r²SCAN run on Ca3In [Fm-3m], +1% biaxial strain in the (001) plane finished: volume = 32.9 Å³/atom